First-principles data

HISS gives CuV2C (No. 166) an electronic density of states near the Fermi level (within about 0.2 eV) of 0.580 states/eV per atom and an average Fermi velocity of 3.799 10⁵ m/s. optB88-vdW gives YAu2 (I4/mmm) an electronic density of states near the Fermi level (within about 0.2 eV) of 0.368 states/eV per atom and an average Fermi velocity of 6.549 10⁵ m/s. r2SCAN+SOC gives V3ZnCu (I4mm) an electronic density of states near the Fermi level (within about 0.2 eV) of 0.626 states/eV per atom. WC gives Al2Zr (No. 191) (under uniaxial strain of -3% in the [1-100] direction) an electronic density of states near the Fermi level (within about 0.2 eV) of 0.379 states/eV per atom and an average Fermi velocity of 6.359 10⁵ m/s. vdW-DF-C09 predicts that WZr3 (No. 71) (lattice fixed to that of Ta3W) has an electronic density of states near the Fermi level (within about 0.2 eV) of 1.219 states/eV per atom and an average Fermi velocity of 4.133 10⁵ m/s. DFT-PBEsol predicts that IrNiCu (I4mm) (at 2.5 GPa) has an electronic density of states near the Fermi level (within about 0.2 eV) of 1.290 states/eV per atom and an average Fermi velocity of 2.634 10⁵ m/s. DFT (r2SCAN) gives Cu3WMg2 (No. 123) (lattice fixed to that of Mg2WRh3) an electronic density of states near the Fermi level (within about 0.2 eV) of 0.407 states/eV per atom, an intraband plasma frequency ωp (isotropic average) of 5.750 eV, an in-plane Drude plasma frequency of 6.438 eV, a Drude plasma frequency for light polarized along c of 4.037 eV, a mean ρ0 × λ over crystal directions of 10.64 10⁻¹⁶ Ω m² and an ab-plane ρ × λ of 8.837 10⁻¹⁶ Ω m². optB88-vdW gives Zr2NbC (No. 63) (+3% isotropic strain within the (010) plane) an electronic density of states near the Fermi level (within about 0.2 eV) of 0.981 states/eV per atom. DFT (LDA) gives Zr3S4Te2 (P-3m1) (-1% biaxial strain in the (0001) plane) an electronic density of states near the Fermi level (within about 0.2 eV) of 0.286 states/eV per atom, an E_strained − E_unstrained of 1.661 meV atom⁻¹ and a mean in-plane stress σ∥ (positive = tensile) of -1.154 GPa. WC gives Rh3Sc3Ge2Si (No. 189) an electronic density of states near the Fermi level (within about 0.2 eV) of 0.392 states/eV per atom. rev-vdW-DF2 predicts that GaCdZr4 (No. 97) has an electronic density of states near the Fermi level (within about 0.2 eV) of 1.134 states/eV per atom. DFT-PBEsol predicts that AuCuRhSc (No. 47) (lattice fixed to that of ScRhPtAu) has an electronic density of states near the Fermi level (within about 0.2 eV) of 0.194 states/eV per atom, an average Fermi velocity of 5.427 10⁵ m/s, an intraband plasma frequency ωp (isotropic average) of 3.351 eV and a mean ρ0 × λ over crystal directions of 31.36 10⁻¹⁶ Ω m².